Calculated properties

Within DFT-r2SCAN, Ni6SiGe in R-3m (+0.5% [0001] uniaxial strain) is found to have a mean lateral strain ε_lat of -0.125 %.

VSn4Te10 in P-3m1 (-1% uniaxial strain along [11-20]) was studied in rVV10, where its mean lateral strain ε_lat equals 0.627 %.